formula  space group  case  method  remark  result
Nb₂MoO₈  Cmm2  -  r2SCAN meta-GGA  -  lattice constant a 3.778 Å; lattice constant b 20.61 Å; lattice constant c 3.957 Å; density 4.418 g/cm³; mean distance to the nearest neighbour 1.842 Å; shortest distance from Mo to its first shell of neighbours 1.712 Å
HfScLiCuSn₄  Pmm2  -  rSCAN  -  density of states within about 0.2 eV of the Fermi level 0.457 states/eV per atom
LaTlSeTe  R3m  -  WC  -  hole mass (harmonic mean over directions) 0.323 m_e
Co₃NiAl₄  Im3̄m  -  MS-B86bl  -  magnetic moment 0.2 μB/atom
K₂CdSiTe₄  I4̄2m  -  PET-MAD-S 1.6 (machine-learned potential)  without LO-TO splitting  highest zone-center phonon 336 cm-1
CsRbAgP  P2₁/m  -  MACE-MPA-0 (machine-learned potential)  -  bulk modulus 20 GPa
copper aluminate (CuAl₂O₄)  Fd3̄m  +0.5% uniaxial strain along [001]  DFT (PBEsol)  -  density of states within about 0.4 eV of the Fermi level 0.484 states/eV per atom; spin polarisation near the Fermi level -69.49 %; largest spin moment on one atom 0.635 μB; energy relative to the unstrained cell 0.033 meV/atom; uniaxial stress, positive in tension 0.412 GPa
L12 VPd₃  -  +4.5% uniaxial strain along [001]  DFT-LDA  -  density of states within about 0.2 eV of the Fermi level 1.224 states/eV per atom; mean Fermi velocity 2.009 10⁵ m/s; spin polarisation near the Fermi level 88.02 %; largest spin moment on one atom 1.246 μB
NiAuAl₄  P3m1  -  MS-B86bl  doubtful  density of states within about 0.2 eV of the Fermi level 0.358 states/eV per atom
AuGe₄  Ccce  -  rSCAN  doubtful: the k-mesh, or the interpolation on it, may be too coarse  density of states within about 0.2 eV of the Fermi level 0.401 states/eV per atom
Y₅C  R3̄m  -1.2% uniaxial strain along [1-100]  r2SCAN meta-GGA  -  volume 28 Å³/atom
MoFe₂Ge  Ama2  -  mBEEF  -  magnetic moment 1.3 μB/atom